Simulation summary

With r2SCAN+rVV10, we obtain for a single Re adatom on Co(0001) (unreacted with the surface) (remark: this method missed its lab check) a binding energy against the free atom (positive if bound) of 4.31 eV. Calculations on a single antimony adatom on a bare RuAl(110) surface (without surface reaction) with RPBE (remark: the same calculation in r2SCAN+rVV10 missed its lab check) yield a binding energy against the free atom (positive if bound) of 3.59 eV. With r2SCAN+rVV10, we obtain for a single tungsten adatom on a bare NiAl(110) surface (without surface reaction) (remark: this method missed its lab check) a binding energy against the free atom (positive if bound) of 4.21 eV. Calculations on an isolated Mn atom on 2×1-reconstructed Si(100) with each dimer atom capped by one H (incl. any reaction with the surface) with PBEsol (remark: the same calculation in r2SCAN+rVV10 missed its lab check; an atom lies within the surface; it reacts with the surface, and a lower structure may well be missing) yield a binding energy against the free atom (positive if bound) of 3.00 eV. With rev-vdW-DF2, we obtain for a single Co adatom on β-Si3N4(0001) with 6.0 Si-H and 6.0 NH per nm² (incl. any reaction with the surface) (remark: the same calculation in r2SCAN+rVV10 missed its lab check; it reacts with the surface, and a lower structure may well be missing) a binding energy against the free atom (positive if bound) of 2.11 eV.